DFT results

Task: estimate the r2SCAN+rVV10 result for Nb3SCl7 in P3m1, trigonal.
Answer: m_e* in the ab plane 6.5 m₀ and effective electron mass in the c direction 1.8 m₀

Task: estimate the r²SCAN result for LiInSi2O6 in C2/c.
Answer: electron mass parallel to the a-axis 0.45 m₀, electron effective mass along the b axis 0.47 m₀ and effective electron mass along c* 0.52 m₀

Q: What does r²SCAN give for Ca3SF3 in R-3, rhombohedral?
A: The m_e* in the ab plane is 1.5 m₀ and the effective electron mass in the c direction is 4.7 m₀.

Task: estimate the r2SCAN+rVV10 result for C8H9FN6O in P-1.
Answer: effective mass of electrons at an angle of 19° to the crystallographic b axis 1.8 m₀, electron mass 12° off the [111] direction 4.7 m₀ and electron effective mass in a direction tilted 9 degrees from the a axis 26 m₀

Q: What does r²SCAN give for Sr2Zn(BO3)2 in C2/m, monoclinic?
A: The effective mass of electrons at an angle of 13° to the normal of the ab plane is 0.39 m₀, the electron effective mass along the b axis is 0.48 m₀ and the electron effective mass in a direction tilted 13 degrees from the a axis is 0.68 m₀.

Q: What does r²SCAN give for Bi3AlMo2O12 in C2/c?
A: The m_e* (6° from [001]) is 2.4 m₀, the conduction-band effective mass 6° off the bc-plane normal is 6.3 m₀ and the electron effective mass along the b axis is 19 m₀.

Q: What does r2SCAN+rVV10 give for VSe2 in R3m, rhombohedral?
A: The m_e* in the ab plane is 0.87 m₀.

Q: What does r2SCAN+rVV10 give for C20H18I2N2O6Pd in P-1, triclinic?
A: The electron effective mass in a direction tilted 9 degrees from the a axis is 1.5 m₀, the effective mass of electrons at an angle of 19° to the crystallographic b axis is 5.8 m₀ and the effective mass of electrons at an angle of 5° to the normal of the ab plane is 37 m₀.

Q: What does r2SCAN+rVV10 give for ordered CaBr0.5Cl1.5 in R-3m, rhombohedral?
A: The m_e* in the ab plane is 0.86 m₀ and the effective electron mass in the c direction is 0.88 m₀.

Task: estimate the r2SCAN+rVV10 result for CdSn2S3 in Imm2, orthorhombic.
Answer: electron effective mass along the b axis 0.15 m₀, effective electron mass in the c direction 0.47 m₀ and electron mass parallel to the a-axis 0.57 m₀

Task: estimate the r2SCAN+U+rVV10 result for Tl4Mn3Cl10 in I4/mmm, tetragonal.
Answer: m_e* in the ab plane 0.43 m₀ and effective electron mass in the c direction 13 m₀

Task: estimate the r²SCAN result for CsCrO3Cl in Pnma, orthorhombic.
Answer: electron mass parallel to the a-axis 8.2 m₀, effective electron mass in the c direction 8.8 m₀ and electron effective mass along the b axis 19 m₀

Q: What does r2SCAN+rVV10 give for C30H22 in P-1?
A: The electron mass 6° off the [10−1] direction is 1.0 m₀, the effective electron mass at 15° to the b* axis is 6.1 m₀ and the conduction-band effective mass 30° off the bc-plane normal is 28 m₀.

Q: What does r²SCAN give for CsNa2Cd2F7 in I4/mmm, tetragonal?
A: The m_e* in the ab plane is 0.48 m₀ and the effective electron mass in the c direction is 0.54 m₀.

Q: What does r2SCAN+rVV10 give for Cs3RbNp2Te6 in C2/m, monoclinic?
A: The electron effective mass in a direction tilted 2 degrees from the a axis is 23 m₀ and the electron effective mass along the b axis is 50 m₀.

Task: estimate the r²SCAN result for Pr2TiO5 in Pnma.
Answer: electron effective mass along the b axis 1.7 m₀ and effective electron mass in the c direction 2.1 m₀

Q: What does r2SCAN+rVV10 give for RbKSn2Br6 in R3?
A: The m_e* in the ab plane is 1.1 m₀ and the effective electron mass in the c direction is 0.93 m₀.

Task: estimate the r²SCAN result for PbFCl-type PmOCl.
Answer: m_e* in the ab plane 0.46 m₀ and effective electron mass in the c direction 0.70 m₀

Task: estimate the r²SCAN result for Ca4CuP3 in P63/mmc, hexagonal.
Answer: m_e* in the ab plane 1.8 m₀ and effective electron mass in the c direction 2.0 m₀

Task: estimate the r2SCAN+rVV10 result for C6H4BF3O2 in P-1, triclinic.
Answer: electron mass 15° off the [1−10] direction 1.8 m₀, electron mass 9° off the [110] direction 2.2 m₀ and effective mass of electrons at an angle of 16° to the normal of the ab plane 3.5 m₀

Task: estimate the r²SCAN result for Rb2CdSnO4 in I-4, tetragonal.
Answer: m_e* in the ab plane 0.39 m₀ and effective electron mass in the c direction 0.37 m₀

Q: What does r2SCAN+rVV10 give for Ba3Al2Se6 in C2/c?
A: The electron effective mass along the b axis is 0.88 m₀, the effective electron mass in the c direction is 0.94 m₀ and the m_e* (⊥ bc) is 2.6 m₀.

Task: estimate the r2SCAN+rVV10 result for CdGa2I6 in R3, rhombohedral.
Answer: m_e* in the ab plane 0.44 m₀ and effective electron mass in the c direction 0.63 m₀

Task: estimate the r²SCAN result for TaNb(PO4)3 in R3c, rhombohedral.
Answer: m_e* in the ab plane 4.2 m₀ and effective electron mass in the c direction 3.7 m₀